First-principles data

Calculations on Sr2OS in R-3m with r2SCAN+D3(BJ) (remark: doubtful: it includes the strain energy of another functional's geometry) yield an energy of formation of -2.69 eV/atom.
With PBEsol, we obtain for K2In2SiGe3O12 in P1 an energy of formation of -1.94 eV/atom.
With PBEsol, we obtain for SrCaSF2 in I4mm (1 + 1 superlattice) an energy of formation of -3.16 eV/atom.
With PBEsol, we obtain for Cd3PCl3 in Pm an energy of formation of -0.72 eV/atom.
With LDA, we obtain for Tl2Li3I5 in C2/m (remark: doubtful: this method may have relaxed the cell to another structure than the given one) an energy of formation of -1.43 eV/atom.
Calculations on TiSiC2 in P6_3mc with PBEsol yield an energy of formation of -0.12 eV/atom.
Calculations on GaAlAs2 in Pmm2 with r2SCAN-L yield an energy of formation of -0.51 eV/atom.
In experiments on CaF2 (Fm-3m), the formation enthalpy is -290.3 kcal/mol. Calculations on cubic CaF2 with RPA@r2SCAN yield an energy of formation of -4.19 eV/atom.
With HSE06, we obtain for Sc3NbN4 in Cmmm an energy of formation of -1.88 eV/atom.
With PBEsol, we obtain for VTaNbC3 in P-3m1 an energy of formation of -0.58 eV/atom.
Calculations on Pd8TeS in P-4 with HSE06 yield an energy of formation of -0.37 eV/atom.
Calculations on SrCu3Ag2 in P6/mmm with r²SCAN yield an energy of formation of -0.04 eV/atom.